* α-cristobalite SiO₂(101) surface with 4.9 single silanol groups per nm², band of the bend of OH bonded to Hf and Si (the higher in wavenumber of 2 such; one mode per cell) at the reacting site after the step Ta-O-H* + HfCl4 → Ta-O-HfCl3* + HCl (earlier: TaCl5 binds at O-H and loses Cl as HCl, then H2O replaces the grafted group's Cl with OH, releasing HCl (four times)), lateral cell size 1.6 nm²: r²SCAN+rVV10 (remark: such values missed their lab check in r2SCAN+rVV10; the product may have lower forms) harmonic vibrational wavenumber ν̃ 1061 cm-1